{"compound": "Si dangling bond backed by two O and one Si near the SiO2/Si(001) interface (model 2)", "system": "0.9 Å into the amorphous SiO2 from interface 1, total charge 0, reaction: Si-H + H2S → Si-SH + H2", "method": "RPBE", "remark": "one path at one site in one model; not checked against measurements", "reactant-state energy measured from the neutral passivated site and a gas-phase H2S molecule at infinite separation [eV]": 0.74, "ΔETS relative to a lone neutral passivated DB and H2S gas [eV]": 2.30, "final-state energy EFS measured from the neutral passivated site and gas-phase H2S at infinite separation [eV]": 1.14}